DFT (r2SCAN) predicts that HgCd2F6 (P-3m1, No. 164) (+3% equibiaxial strain in (0001)) has an E_strain of 6.664 meV per atom and a mean biaxial stress (tension positive) of 2.779 GPa.

DFT (PBE) predicts that ordered Hf0.75Zr0.25O2 (Amm2, No. 38) (+1.12% shear, axes [010] and [100]) has an E_strain of 0.740 meV per atom and a σ_shear of 1.868 GPa.

GFN1-xTB (tight binding) predicts that CuAu-ordered GaAlAs2 (P-4m2) (-3% uniaxial strain along [100]) has an E_strain of 5.524 meV per atom and a σ_uniaxial (tensile > 0) of -2.663 GPa.

MACE-MPA-0 (machine-learned potential) predicts that Cr2WNbN2 (P4/nmm, No. 129) (-1.5% equibiaxial strain in (100)) has an E_strain of 6.505 meV per atom and a mean biaxial stress (tension positive) of -6.451 GPa.

DFT-LDA predicts that AlInSc3N5 (R3m, No. 160) (+2.4% equibiaxial strain in (0001)) has an E_strain of 18.45 meV per atom and a mean biaxial stress (tension positive) of 11.43 GPa.

DFT (PBEsol) gives HfBa2Te4 (I4/mmm, No. 139) (+2.4% equibiaxial strain in (001)) an E_strain of 10.72 meV per atom and a mean biaxial stress (tension positive) of 1.864 GPa.

DFT (PBEsol) gives CdZnSeTe (P3m1, No. 156) (+1% equibiaxial strain in (11-20)) an E_strain of 1.286 meV per atom and a mean biaxial stress (tension positive) of 0.825 GPa.

revPBE+D3(BJ) gives AlInPSb (Pmm2, No. 25) (-1% equibiaxial strain in (001)) an E_strain of 1.452 meV per atom and a mean biaxial stress (tension positive) of -0.867 GPa.

DFT-LDA gives zinc-blende GaSb (-2.4% strain along [001], no Poisson relaxation) an E_strain of 4.743 meV per atom and a σ_uniaxial (tensile > 0) of -2.187 GPa.

MACE-MPA-0 (machine-learned potential) predicts that VTiNb2O8 (Pmmm, No. 47) (+3% equibiaxial strain in (001), other strain components zero) has an E_strain of 27.49 meV per atom and a mean biaxial stress (tension positive) of 11.72 GPa.

CHGNet 0.3.0 (machine-learned potential) predicts that BiHfBaNaO6 (F-43m, No. 216) (-2.25% strain along [110], no Poisson relaxation) has an E_strain of 3.413 meV per atom and a σ_uniaxial (tensile > 0) of -4.601 GPa.

MACE-MPA-0 (machine-learned potential) gives ordered Si0.5Ge0.25Sn0.25 (Cm, No. 8) (uniaxially strained by -1% along [100]) an E_strain of 0.468 meV per atom and a σ_uniaxial (tensile > 0) of -0.614 GPa.

MACE-MPA-0 (machine-learned potential) predicts that LaKTe2 (R-3m, No. 166) (uniaxially strained by -3% along [1-100]) has an E_strain of 4.493 meV per atom and a σ_uniaxial (tensile > 0) of -1.136 GPa.

DFT (PBE) predicts that Ta5N6 (P63/mcm, No. 193) (uniaxially strained by +1.6% along [11-20]) has an E_strain of 3.699 meV per atom and a σ_uniaxial (tensile > 0) of 6.742 GPa.

MACE-MPA-0+D3(BJ) (machine-learned potential) gives Mg2Zn4SSe5 (P3m1) (+1.6% biaxial strain in the (0001) plane, other dimensions held) an E_strain of 4.959 meV per atom and a mean biaxial stress (tension positive) of 2.049 GPa.

DFT (PBEsol) predicts that Sn4PbSeTe4 (I4/mmm, No. 139) (-1% equibiaxial strain in (001)) has an E_strain of 2.751 meV per atom and a mean biaxial stress (tension positive) of -1.467 GPa.